Computed values

We ran MS0 on a neutral Al-site vacancy in hexagonal Ba3AlN3 (P63/m) (42-atom supercell, elemental reference states) (remark: doubtful: it includes the strain energy of another functional's geometry) and found that its defect formation enthalpy ΔH_f is 5.02 eV. When a neutral Zr self-interstitial in cubic Zr4As3 (I-43d) (28-atom cell, Zr-rich growth conditions) is calculated with PBEsol, the defect formation enthalpy ΔH_f is 4.85 eV.